DFT results

Q: What does r²SCAN-L give for B2 MnNi ([110] axis strained uniaxially by -0.8%)?
A: The density of electronic states g(E) within roughly 0.2 eV on either side of the Fermi level is 0.629 states/eV per atom, the average Fermi velocity is 3.614 10⁵ m/s, the spin polarization around the Fermi energy is -51.62 %, the highest spin moment of any atom is 3.702 Bohr magnetons, the strain-induced change in total energy is -2.605 meV per atom and the applied uniaxial stress (σ > 0 for tension) is 1.553 GPa.

Task: estimate the r2SCAN result for tetragonal AlInMgSe₄ (space group I-4).
Answer: E_form -1.1 eV/atom

Task: estimate the GW (G₀W₀@HSE06) result for monoclinic ordered Sr₀.₅Ca₁.₅SnO₄ (space group Pm).
Answer: calculated bandgap 5.1 eV

Task: estimate the PET-OMat-S (machine-learned potential) result for InTa3B8 (space group P6/mmm).
Answer: E_form -0.4 eV/atom

Q: What does HSE06+D3(BJ) give for trigonal ordered TlGaS₀.₅Te₁.₅ (space group P3m1)?
A: The atomic volume is 30 Å³/atom.

Q: What does PBEsol give for orthorhombic Au₂Sr₂AsPO₈ (space group Amm2)?
A: The orientationally averaged electronic relative permittivity εr,∞ is 4.079 and the static refractive index n(0) averaged over directions is 2.020.

Q: What does BLYP give for hexagonal Cu₂Cd₃Zr₃ (space group P-62m) (remark: doubtful: it includes the strain energy of another functional's geometry)?
A: The E_form is 0.0 eV/atom.

Task: estimate the HSE06 result for monoclinic NaS₂F₂ (space group C2/m).
Answer: E_form -1.2 eV/atom

When TaGeSi (P6222) is measured, the resistivity is 60 μΩ cm (298 K).
Q: What does r2SCAN give for orthorhombic TaGeSi (space group F222)?
A: The room-temperature resistivity is 33 μΩ·cm.

Q: What does AFQMC give for hexagonal Be₃N₂?
A: The cohesive energy is 5.245 eV/atom.

Q: What does PBEsol give for orthorhombic Cu₄TiAgPt₄ (space group Pmmm) (biaxial ε∥ = -3%, (100) plane) (remark: without LO-TO splitting)?
A: The top zone-centre optical mode is 274 cm^-1.

Task: estimate the PET-MAD-S 1.6 (machine-learned potential) result for tetragonal Al₄CuPt₂ (space group P4/mmm) (remark: without LO-TO splitting).
Answer: top zone-centre optical mode 344 cm^-1

Q: What does LDA give for trigonal MoNbSeTe₃ (space group P3m1) (biaxial ε∥ = -3%, (0001) plane)?
A: The density of electronic states g(E) within roughly 0.2 eV on either side of the Fermi level is 0.605 states/eV per atom and the highest spin moment of any atom is 0.000 Bohr magnetons.

Q: What does LDA+SOC give for tetragonal Mg₂Si (space group P4/nmm)?
A: The density of electronic states g(E) within roughly 0.2 eV on either side of the Fermi level is 0.289 states/eV per atom.

Q: What does HSE06 give for hexagonal CuPdLa₂Ge₂ (space group P-6m2) (+2.4% strain along [1-100], no Poisson relaxation)?
A: The calculated bandgap is 0.0 eV.

Q: What does r2SCAN give for rhombohedral TlRbTe (space group R3m)?
A: The CBM effective mass is 0.41 mₑ.